Q: What does r2SCAN give for Rh2Mg3Y2 (space group No. 12)?
A: The yttrium electric field gradient (V_zz) is 3.91 ×10²¹ V/m², the Y-site field-gradient asymmetry parameter is 0.32, the rhodium electric field gradient (V_zz) is -8.22 ×10²¹ V/m² and the Rh-site field-gradient asymmetry parameter is 0.62.

Q: What does r2SCAN give for AlHf4C2S (space group No. 187)?
A: The sulfur electric field gradient (V_zz) is 3.71 ×10²¹ V/m², the S-site field-gradient asymmetry parameter is 0.00, the S quadrupolar coupling magnitude is 6.23 MHz and the position of the highest-frequency peak in the sulfur NQR spectrum is 3.11 MHz.

Q: What does r2SCAN+rVV10 give for RhAgCl4 (space group No. 12)?
A: The silver electric field gradient (V_zz) is 8.16 ×10²¹ V/m², the Ag-site field-gradient asymmetry parameter is 0.54, the rhodium electric field gradient (V_zz) is -8.33 ×10²¹ V/m² and the Rh-site field-gradient asymmetry parameter is 0.02.

Task: estimate the r2SCAN result for Pd4Mg8Ca (space group No. 139).
Answer: calcium electric field gradient (V_zz) 0.82 ×10²¹ V/m², Ca-site field-gradient asymmetry parameter 0.00, Ca quadrupolar coupling magnitude 0.814 MHz, position of the highest-frequency peak in the calcium NQR spectrum 0.174 MHz, palladium electric field gradient (V_zz) -10.1 ×10²¹ V/m² and Pd-site field-gradient asymmetry parameter 0.09

Task: estimate the r2SCAN+rVV10 result for Rb3Ag2PbCl9 (space group P-3m1).
Answer: silver electric field gradient (V_zz) -0.06 ×10²¹ V/m², Ag-site field-gradient asymmetry parameter 0.00, lead electric field gradient (V_zz) -0.53 ×10²¹ V/m² and Pb-site field-gradient asymmetry parameter 0.00

Q: What does r2SCAN give for Al3Ni6Si (space group No. 11)?
A: The silicon electric field gradient (V_zz) is -1.03 ×10²¹ V/m² and the Si-site field-gradient asymmetry parameter is 0.38.

Q: What does r2SCAN+rVV10 give for GaSrSb (space group No. 62)?
A: The strontium electric field gradient (V_zz) is 3.83 ×10²¹ V/m², the Sr-site field-gradient asymmetry parameter is 0.24, the Sr quadrupolar coupling magnitude is 28.3 MHz, the position of the highest-frequency peak in the strontium NQR spectrum is 4.69 MHz, the gallium electric field gradient (V_zz) is 5.58 ×10²¹ V/m² and the Ga-site field-gradient asymmetry parameter is 0.58.

Q: What does r2SCAN+rVV10 give for Tl4PbSe3 (space group I4/mcm)?
A: The thallium electric field gradient (V_zz) is -14.8 ×10²¹ V/m², the Tl-site field-gradient asymmetry parameter is 0.27, the lead electric field gradient (V_zz) is -5.79 ×10²¹ V/m² and the Pb-site field-gradient asymmetry parameter is 0.00.